compound & case & method & remark & mean energy of the minority-spin W d level in the conduction band (above the valence band edge) [eV] & bottom of the minority-spin W d level in the conduction band (above the valence band edge) [eV] & top of the minority-spin W d level in the conduction band (above the valence band edge) [eV] & filling of the minority-spin W d level in the conduction band [%] & share on W of the minority-spin W d level in the conduction band [%] \\
\hline
W-substituted R3m InGaZnO$_4$ (Ga-site fraction 6.25%, dopant density 7.7×10²⁰ cm⁻³) & Ga and Zn on distinct layers, neutral supercell dopants, host r2SCAN lattice constants, 3m site symmetry, SOC neglected & DFT (r2SCAN) & not checked against measurements; another form is close in energy, and other methods may prefer it & 4.42 & 4.23 & 4.66 & 0.0 & 54 \\